Within MACE-MPA-0 (machine-learned potential), CoPd in Cmmm, no. 65 (-1% axial strain in the [001] direction) is found to have a volume per atom of 13.4 A^3/atom.